Calculations on ZrCuSb (space group #194) with r²SCAN yield a density of 8.00 g/cm³, an energy above competing phases of 117 meV/atom, a cohesive energy of 4.47 eV/atom and a states at Fermi level of 0.27 per eV per atom.
Calculations on SrGaSnH (space group #156) with r²SCAN yield a density of 5.20 g/cm³, an energy above competing phases of -9 meV/atom and a cohesive energy of 3.11 eV/atom.
With r²SCAN, we obtain for L21 Ru$_{2}$MnSb a density of 10.51 g/cm³, an energy above competing phases of -72 meV/atom, a cohesive energy of 4.83 eV/atom and a states at Fermi level of 0.41 per eV per atom.
Calculations on Hg$_{4}$TaCl$_{6}$ (space group #162) with r²SCAN yield a density of 6.92 g/cm³, an energy above competing phases of 23 meV/atom, a cohesive energy of 2.58 eV/atom and a states at Fermi level of 0.15 per eV per atom.